Computed values

Formula & Method & Result \\
\hline
face-centered cubic Al(111) covered by rhombohedral B$_{13}$C$_2$(0001) & r2SCAN+rVV10 & work of separation W$_{sep}$ 2.93 J/m²; shortest interatomic distance across the interface 2.16 Å; ΔΦ (film relative to the substrate) 1.18 eV \\
cubic ZnSe(110) covered by cubic SrZrO$_3$(110) & r2SCAN+rVV10 & work of separation W$_{sep}$ 1.13 J/m²; shortest interatomic distance across the interface 1.93 Å; interfacial dipole energy -0.837 eV \\